Q: What does DFT (LDA) give for CdRuBa2N in P4/mmm (fixed Ba2RuZnN cell)?
A: The D(E) averaged from about 0.2 eV below to about 0.2 eV above E_F is 0.526 states/eV per atom.

Q: What does BEEF-vdW give for RuPt in R-3m?
A: The D(E) averaged from about 0.2 eV below to about 0.2 eV above E_F is 1.518 states/eV per atom and the mean magnitude of the group velocity on the Fermi surface is 4.106 10⁵ m/s.